Compound	Symmetry	System	Functional	Remark	Result
homogeneous gas-phase protolytic reaction between MoO(CH3O)3Cl and CH3OH producing MoO(CH3O)4 and HCl	-	-	PBE0-D3(BJ)//ωB97X-D3(BJ)	the same calculation in ωB97M-V missed its lab check on activation energies; the saddle lies below the separated products	ΔH‡ (298 K, singlet path, vs. separated reactants) -0.2 kJ/mol
single arsenic vacancy near the interface of fully strained In0.5Al0.5As on (001)-oriented In0.5Ga0.5As	-	6.6 Å into the In0.5Ga0.5As from interface 1, at a site bonded to 2 Ga + 2 In	HISS	one site in one model; one charge is only metastable; the same calculation in HSE06 missed its lab check	E(+3/+1) − E_V, with E_V of In0.5Ga0.5As -0.12 eV; E(+2/+1) − E_V, with E_V of In0.5Ga0.5As -0.40 eV; E(+1/0) − E_V, with E_V of In0.5Ga0.5As 0.99 eV
reaction Ru(cymene)(tmm)* + O* → Ru(cyclo[C(C(CH3)2)CHCHC(CH3)CHCH])(tmm)* + OH* on Ru(0001) precovered with 7.5 O per nm²	-	1.59 nm² cell, cymene: p-cymene, tmm: trimethylenemethane	harmonic transition-state theory on r²SCAN+rVV10//rev-vdW-DF2	the same calculation in rev-vdW-DF2 missed its lab check on clean surfaces' barriers; may be too fast, as any rise to the separated fragments isn't counted	log10 k_fwd (s⁻¹ per site, unit coverages) at 200 °C -1.1; log10 k_fwd (s⁻¹ per site, unit coverages) at 300 °C 1.5; log10 k_fwd (s⁻¹ per site, unit coverages) at 400 °C 3.3
gaseous GaCl2(dmp)	-	name: dichloro(3-dimethylaminopropyl)gallium	G0W0@ωB97X-D3(BJ)//ωB97X-D3(BJ)	not checked against measurements	BE of occupied level 26 (levels counted from the highest, degeneracies grouped) 29.9 eV
PtCl2(CO)2 adsorbed on Si-terminated PtSi(011) (axes b < a < c) precovered with 3.8 CH3 per nm²	-	1.58 nm² cell	optB88-vdW//rev-vdW-DF2	the same calculation in rev-vdW-DF2 missed its lab check on clean surfaces; the layer rearranges into a higher form than its reference, and a lower one may exist; an adsorbed state may be short-lived; it may split as it lands	surface binding energy of the adsorbate, E_b (negative if bound) -0.67 eV
HfO2	Pca21	La on Hf's site next to Zr on Hf's site, charge 0, spin 1/2, about C1 symmetry, nucleus: Hf with 7 O at 2.02 to 2.25 Å, 2.1 Å from the atom with the most spin	HSE06 hybrid DFT	a lower, rearranged state exists; the electron may be partly the host's own	net spin within the atom's Voronoi cell -0.012 electrons; N_s↑ − N_s↓ in the atom's PAW sphere -0.001 electrons; d-orbital spin population in the atom's PAW sphere -0.012 electrons
Ni substituting for Ru at the Σ7 (321)[-111] symmetric tilt grain boundary in CsCl-type RuAl	-	substituting for Ru 1.2 Å from the boundary plane, one solute atom per 1.00 nm²	r2SCAN meta-GGA	not checked against measurements	segregation energy from substitutional solution in the RuAl bulk (negative when the solute is bound) 0.11 eV
amorphous Ga-Zn-O with Ga:Zn = 1:1	-	Zn atom (bonded to 4 O; to 5 O without the defect; 2.35 Å from the defect) at interstitial H (charge +1; as a hydroxyl; nearest metals Zn at 2.3 Å, Zn at 2.4 Å, Zn at 2.4 Å, Zn at 2.6 Å and Ga at 3.6 Å)	HSE06 on r²SCAN geometries	such values missed their lab check; a learned potential made the glass	⁶⁷Zn quadrupole coupling C_Q (eQV_zz/h) -10.5 MHz
amorphous SiO2 with 4.1 OH per nm²	-	band of the Si-O stretch of OH bonded to Mo and Si (mixed with the Si-O stretch of OH bonded to Si; one mode per cell) at the reacting site before the step O-H* + O-MoOCl3* → (O)2MoOCl2* + HCl (earlier: MoOCl4 binds at O-H and loses Cl as HCl), 1.5 nm² cell	r²SCAN+rVV10	one small patch, and a learned potential made the glass	d_avg of the bonds involved in the stretching mode 1.647 angstrom; Cartesian harmonic force constant k coupling the two atoms along their bond 22.6 eV/Å²; relative contribution of the named vibration to the band 54 %
amorphous 5:1:3 indium-gallium-zinc oxide	-	Zn atom (bonded to 5 O; 3.73 Å from the defect) at an O vacancy holding one H (charge -1; as H on metal; the missing O was bonded to 2 In and 2 Zn; nearest metals Zn at 1.7 Å, Zn at 2.0 Å, In at 2.3 Å, In at 2.4 Å and Ga at 3.5 Å)	LAK on r²SCAN geometries	such values missed their lab check; a learned potential made the glass; it may ionize in a larger cell; metals trap two of the electrons, and in HSE06 such forms are almost never as stable as charge +1	⁶⁷Zn quadrupole coupling C_Q (eQV_zz/h) 19.1 MHz
RhF3* dissociation to RhF2* and F* on the Al/Rh-terminated RhAl(110) surface at a preadsorbed Cl coverage of 3.0 nm⁻²	-	1.01 nm² cell	r²SCAN+rVV10//rev-vdW-DF2	this method puts whole depositions too far uphill	reaction energy with each species adsorbed separately -0.36 eV
4H-SiC	P63mc	H on C's site, 4H polytype, quasi-cubic (k) C site, charge -1, H relaxed off the site, no free-carrier scattering, averaged over directions	HSE06 (partly with r²SCAN force constants) + T-matrix and Boltzmann transport	the same calculation in r2SCAN missed its lab check on dopants that give free carriers; the defect's scattering is probably a little low; rough, as it's largely extrapolated to long waves; from a small supercell, whose images affect the defect strongly; rough, as an atom is too loosely held to be harmonic	κ_L at 300 K with 1 × 10²¹ defects/cm³ 24.1 W/m·K